Calculated properties

When a Si atom (bonded to 2 O at 1.66 Å, 1 C at 1.89 Å and 1 Si at 2.50 Å; 1.4 Å from the defect's centre; 1.2 Å into the amorphous SiO2 from the interface at the C face (000-1) of 4H-SiC) at an O vacancy (charge 0; 1.7 Å into the amorphous SiO2 from the interface at the C face (000-1) of 4H-SiC) in a stack of SiO₂ on the polar planes of SiC (4H polytype, model 3) is calculated with r2SCAN ΔSCF on HSE06 geometries (remark: atoms' shifts narrowly missed their lab check; one small model of the interface; the frozen core made Si's shifts 12% too large in test molecules; includes this model's interface dipole), the Si 2p core-level shift relative to the mean binding energy inside defect-free 4H-SiC is 1.28 eV.

When a Si atom (bonded to 1 O at 1.65 Å, 2 N at 1.72 to 1.73 Å and 1 Si at 2.30 Å; 1.4 Å from the defect's centre; 1.2 Å into the amorphous Si3N4 from the interface) at an O vacancy (charge 0; 0.2 Å into the amorphous SiO2 from the interface) in a stack of SiO₂/Si₃N₄ is calculated with HSE06 ΔSCF (remark: atoms' shifts narrowly missed their lab check; one small model of the interface; the frozen core made Si's shifts 12% too large in test molecules), the Si 2p core-level shift with respect to the mean binding energy in the interior of a-Si₃N₄ without the defect is -0.36 eV.

We ran HSE06 ΔSCF on a Si atom (bonded to 3 O at 1.62 to 1.64 Å and 1 Si at 2.32 Å; 1.4 Å from the defect's centre; 6.7 Å into the amorphous SiO2 from the other interface) at an O vacancy (charge 0; 6.2 Å into the amorphous SiO2 from the interface) in a stack of monoclinic HfO2(001) on amorphous SiO2 (remark: atoms' shifts narrowly missed their lab check; one small model of the interface; the frozen core made Si's shifts 12% too large in test molecules) and found that its Si 2p core-level shift with respect to the mean binding energy in the interior of a-SiO₂ without the defect is -1.07 eV.

We ran PBEsol ΔSCF on r2SCAN geometries on the Li-Pt pair (Liᵢ–Pt_Si) in Si (charge +1, atom: Si with 1 Pt at 2.36 Å, 3 Si at 2.38 Å and 1 Li at 2.68 Å, 2.4 Å from the defect) (remark: such values missed their lab check; the ground state's spin is unsure; one k-point can split like atoms by about 0.3 eV; the frozen core may make Si's shifts 10 to 20% too large; less sure, as charge may have moved towards the hole) and found that its Si 2p core-electron binding energy shift (ΔCEBE) relative to the pristine lattice is 0.37 eV.

We ran PBEsol ΔSCF on HSE06 geometries on a Si atom (bonded to 1 H at 1.48 Å, 2 Si at 2.32 to 2.33 Å and 1 Ge at 2.38 Å; bonded to the added H; 1.6 Å into the Si0.75Ge0.25 from the Si0.75Ge0.25/SiO2 interface at the channel's upper face) at a Si vacancy with added 2 H (charge 0; 2.5 Å into the Si0.75Ge0.25 from the Si0.75Ge0.25/SiO2 interface at the channel's upper face) in a stack of HfO₂/SiO₂ gate stack on Si₀.₇₅Ge₀.₂₅(001) biaxially strained to Si (remark: atoms' shifts narrowly missed their lab check; one small model of the interface; the alloy is an ordered stand-in; the frozen core made Si's shifts 12% too large in test molecules) and found that its Si 2p BE shift vs. the same atom without the defect is -0.10 eV, its Si 2p chemical shift due to initial-state effects, relative to the same atom in the defect-free system is -0.25 eV and its Si 2p ΔBE, final-state part (with defect minus without, same atom) is 0.15 eV.

When a Si atom (bonded to 1 N at 1.76 Å and 3 Si at 2.35 to 2.47 Å; 1.3 Å from the defect's centre; 0.7 Å into the Si from the interface) at an O vacancy (charge 0; 0.5 Å into the amorphous Si2N2O from the interface) in a stack of (001)Si/Si₂N₂O structure is calculated with PBEsol ΔSCF on HSE06 geometries (remark: atoms' shifts narrowly missed their lab check; one small model of the interface; the frozen core made Si's shifts 12% too large in test molecules), the Si 2p BE shift vs. the same atom without the defect is -0.52 eV, the Si 2p chemical shift due to initial-state effects, relative to the same atom in the defect-free system is -0.26 eV and the Si 2p ΔBE, final-state part (with defect minus without, same atom) is -0.26 eV.

When the Cl-Al pair (Cl_C–Al_Si) in 4H-CSi (P6₃mc, no. 186) (4H polytype, charge 0, on the Si site with 4 C at 1.89 to 1.90 Å and the C site with 4 Si at 1.88 to 1.90 Å, atom: Si with 3 C at 1.85 Å and 3 Si at 2.48 to 2.50 Å, 2.6 Å from the defect) is calculated with PBEsol ΔSCF on r2SCAN geometries (remark: such values missed their lab check; the frozen core may make Si's shifts 10 to 20% too large), the ΔEB(Si 2p) relative to the same site in the perfect lattice is -0.97 eV and the Si 2p XPS chemical shift vs. the mean of all silicon sites in the defect-free crystal is -0.99 eV.

When a Si atom (bonded to 4 Si at 2.34 to 2.63 Å; 2.1 Å from the defect's centre; 3.5 Å into the Si0.75Ge0.25 from the interface) at a Ge vacancy (charge 0; 2.1 Å into the Si0.75Ge0.25 from the interface) in a stack of SiO₂-capped Si₀.₇₅Ge₀.₂₅(001) pseudomorphically strained to silicon is calculated with HSE06 ΔSCF (remark: atoms' shifts narrowly missed their lab check; one small model of the interface; the alloy is an ordered stand-in; the frozen core made Si's shifts 12% too large in test molecules), the Si 2p BE shift vs. the same atom without the defect is -0.45 eV.

When a Si atom (bonded to 4 Si at 2.41 to 2.54 Å; 0.8 Å from the defect's centre; 4.0 Å into the Si from the interface) at a Si vacancy (charge -1; spin moment 1 μB; 4.6 Å into the Si from the interface) in a stack of (001)Si/HfO₂ structure is calculated with HSE06 ΔSCF (remark: atoms' shifts narrowly missed their lab check; one small model of the interface; the mean of any spin-split line; atoms move off their sites; the frozen core made Si's shifts 12% too large in test molecules), the Si 2p BE shift vs. the same atom without the defect is 0.46 eV.

When the Ti-Si pair (Ti_Hf–Si_Hf) in monoclinic HfO₂ (P2₁/c, no. 14) (charge 0, atom: Si with 4 O at 1.65 to 1.72 Å, part of the defect) is calculated with r2SCAN ΔSCF (remark: such values missed their lab check; the frozen core may make Si's shifts 10 to 20% too large), the Si 2p core-level binding energy shift relative to substitutional Si on the Hf site in charge state 0 is -0.09 eV, the Si 2p initial-state CLS vs. Si_Hf (q = 0) is -0.10 eV and the final-state component of the Si 2p CLS (vs. Si_Hf with q = 0) is 0.01 eV.

When the H-F pair (Hᵢ–F_O) in zircon (O₄SiZr) (charge 0, atom: Si with 1 H at 1.45 Å, 3 O at 1.64 to 1.65 Å and 1 F at 2.12 Å, 1.5 Å from the defect) is calculated with r2SCAN ΔSCF (remark: such values missed their lab check; the frozen core may make Si's shifts 10 to 20% too large), the Si 2p core-electron binding energy shift (ΔCEBE) relative to the pristine lattice is -0.47 eV, the initial-state Si 2p binding-energy shift with respect to the pristine crystal is -0.31 eV and the final-state relaxation contribution to the Si 2p BE shift from the perfect-lattice value is -0.16 eV.

When the Si-Se pair (Si_As–Se_As) in AsGa (charge 0, atom: Si with 4 Ga at 2.37 to 2.38 Å, part of the defect) is calculated with PBEsol ΔSCF on r2SCAN geometries (remark: such values missed their lab check; one k-point can split like atoms by about 0.3 eV; the frozen core may make Si's shifts 10 to 20% too large; less sure, as charge may have moved towards the hole), the Si 2p core-level binding energy shift relative to substitutional Si on the Ga site in charge state +1 is -2.42 eV.